Calculated properties

When Lu₁₂Y₁₁MoO₂₆(O₂)₁₁ [Cm] is calculated with r²SCAN, the volume per atom is 12.4 Å^3/atom.
When GeSb₁₂O₂₀ [I23] is calculated with r²SCAN, the heat of formation is -1.38 eV atom⁻¹.
We ran RPBE on a DyTiSi(001) slab [P4/nmm] and found that its DFT-RPBE adsorption energy E_ads of N is -0.94 eV.
We ran r²SCAN+rVV10 on interstitial Cu in MgHg₂Se₂S [Cmc2₁] and found that its lattice volume expansion due to a single copper interstitial is 17.1 Å^3 and its change in the cell's net magnetic moment due to a single copper interstitial is 0.00 μ_B.
In experiments on NiFe2O4 (inverse spinel, Fd-3m), the ordered moment is 4.73 μB (for Fe, octahedral B site, neutron diffraction). In experiments on NiFe2O4 (trevorite, Fd-3m), the saturation magnetisation is 0.339 T. When inverse spinel NiFe₂O₄ [Imma] is calculated with HSE06, the maximum local moment m_max is 4.00 μ_B, the Js is 0.32 T and the min(E_non-FM) − EFM is -197 meV per magnetic atom.
When Sr2RuNbO6 [P21/c] is calculated with r²SCAN, the volume per atom is 12.6 Å^3/atom.
We ran r²SCAN on Mg₃₆MoIr₁₇ [P4/mmm] and found that its B0 is 82 GPa.
We ran r²SCAN on Fe6Ga2Al [P-3m1] and found that its ρ is 7.45 g/cm^3, its decomposition energy ΔEd (compound minus competing phases) is 75 meV per atom, its cohesive energy is 4.22 eV atom⁻¹ and its electronic DOS g(EF) is 0.51 per eV per atom.